Computed values

Calculations on MgSc2SnSi [Pmc21] with HSE06 (remark: doubtful: it includes the strain energy of another functional's geometry) yield a formation energy per atom of -0.61 eV/atom.
Calculations on a neutral gallium vacancy in GaRhIrTi [I-4m2, #119] (32-atom supercell) with r2SCAN yield an avg. 1NN radial relaxation around the defect (+ outward, − inward) of -0.039 Å and a largest atomic shift in the host crystal of 0.109 Å.